compound, space group, system, method, remark, result
CdF2 (111) surface, -, "ligand transfer F* + BCl3 → Cl* + BFCl2, which hands Cl to a top Cd atom (originally bonded to 7 F), in-plane supercell area: 1.50 nm2", RPBE//r2SCAN+rVV10, not checked against measurements, "adsorption energy before reaction (negative if bound) -0.06 eV; reaction energy (from the separated reactants to the separated products) -1.07 eV; reaction energy (from the separated reactants to the adsorbed products, before desorption) -0.78 eV; desorption energy of the gaseous product -0.29 eV"
the reaction CH3NCCH2* → CH2CNCH2* + H* on Al/Cu-terminated η2-CuAl(001) (axes b < c < a), -, -, rev-vdW-DF2, not checked against measurements, reaction energy (each species adsorbed separately) 0.58 eV
monoclinic ZrO2, -, "defect pair of a Mg dopant on a Zr site and a Ge dopant on a Zr site, charge -1, spin 1/2, about C1 symmetry, nucleus: O with 3 Zr at 2.12 to 2.16 Å and 1 O at 2.14 Å, 2.14 Å from the atom with the most spin", r2SCAN on HSE06 geometries, this charge is never the stable one; in a test radical the isotropic part was over 25% off the all-electron value, isotropic ¹⁷O hyperfine coupling a -88.0 MHz; axial ¹⁷O hyperfine coupling b (A∥ = a + 2b) -66.4 MHz
SiF2CH3* → CH3* + SiF2* on Si/Ti-terminated Ti5Si3(0001), -, -, optB88-vdW//rev-vdW-DF2, the same calculation in rev-vdW-DF2 missed its lab check; the program warned about an electronic state, activation barrier from the adsorbed reactant 1.57 eV
bare monoclinic HfO2(-111), -, "one impact of a neutral 50 eV Ar atom, incident at 75° from the normal, on a line that passes 0.52 Å from O at the top and 1.84 Å from Hf 0.9 Å below the top, slab at 0 K, depths below the host's highest atom, negative above it", r2SCAN molecular dynamics, "one trajectory, not a mean", kinetic energy of the projectile (at 0.8 fs) 50.02 eV; kinetic energy of the projectile (at 5 fs) 50.03 eV; kinetic energy of the projectile (at 9.2 fs) 50.04 eV; kinetic energy of the projectile (at 13.4 fs) 50.02 eV; kinetic energy of the projectile (at 17.6 fs) 50.01 eV; kinetic energy of the projectile (at 21.7 fs) 50.04 eV
α-cristobalite SiO2(101) surface with 4.9 single silanol groups per nm², -, "Hf atom (in C6H17HfN2S; bonded to 2 N and S, and to 2 O of the surface) of the adsorbed product of the step O-Hf(NEtMe)3* + H2S → O-Hf(NEtMe)2(SH)* + HNEtMe (earlier: Hf(NEtMe)4 binds at O-H and loses NEtMe as HNEtMe), surface concentration Γ = 0.61 nm⁻²", HSE06 ΔSCF on r2SCAN+rVV10 geometries, "its lab check passed, but had no case like this; its calibration, in a metal, may not carry over; the product may have lower forms; less sure for a transition metal in a compound", "core-level Hf 4f7/2 binding energy (from the vacuum level of the adsorbate-free surface, calibrated to one measured line) 21.03 eV"
adsorbed Cl on the stepped (10-15) face of Ru, -, "Cl at its most stable site, 1.0 atoms/nm²", BEEF-vdW on rescaled rev-vdW-DF2 geometries, the same calculation in rev-vdW-DF2 missed its lab check on pure metals, "adsorption energy (Cl taken from gaseous HCl minus ½ H2, negative if exothermic) -1.82 eV"
ordered In0.125Al0.875N, No. 8, "Sc dopant on an In site, alloy with an ordered atomic arrangement", r2SCAN with HSE06 band edges, a charge may not be stable, highest stable charge 1 e; lowest stable charge 0.00 e
the reaction Pt(CH2CHCH2)* + O* → Pt* + CH2CH(CH2)O* on Pt(111), -, -, harmonic transition-state theory on RPBE//rev-vdW-DF2, "the saddle has no imaginary mode on a rigid slab; the saddle is only one stage's, and another may be higher; the barrier may be too low, as DFT didn't follow the whole path; DFT didn't follow the whole path", "log10 of the forward rate constant in s⁻¹ (200 °C, per site at unit coverages) -14.8; log10 of the forward rate constant in s⁻¹ (300 °C, per site at unit coverages) -10.1; log10 of the forward rate constant in s⁻¹ (400 °C, per site at unit coverages) -6.9; log10 of the backward rate constant in s⁻¹ (300 °C, per site at unit coverages) -3.1"
reaction AlCpI* → Al(Cp)* + I* on Al-terminated D023-ZrAl3(110), -, -, r2SCAN+rVV10//rev-vdW-DF2, the same calculation in rev-vdW-DF2 missed its lab check, activation barrier from the adsorbed reactant 0.02 eV
Cl_Si at the NiSi2(111)/3C-SiC(111) coincidence interface with Si termination on both sides, -, "one solute atom per 1.13 nm², with SiC strained 2.9% and 2.9% to fit a 9:13 surface-cell match at 13.9° rotation", DFT (r2SCAN), "this method missed its lab check; an idealized interface, with no sites tried inside the SiC; the conductor would break within itself first; includes a transfer of charge that parted faces wouldn't have", Rice-Wang change in the work of separation per solute atom (negative if embrittling) (solute on the SiC fracture surface) -3.35 eV; change in the work of separation per area (solute on the SiC fracture surface) -0.47 J/m²
"P42/nmc tetragonal HfO2, Y on 6.25% of cation sites, compensating O vacancies on 1.56% of O sites", -, "epitaxially strained to the (111) plane of the polar phase at 0% biaxial strain, in its own lowest-energy orientation, single Hf30Y2O63 SQS", HSE06 on r2SCAN+rVV10 geometries, not checked against measurements, highest filled level relative to the polar Pca21 film's (aligned at the anions) -0.05 eV; lowest empty level relative to the polar Pca21 film's (aligned at the anions) 1.11 eV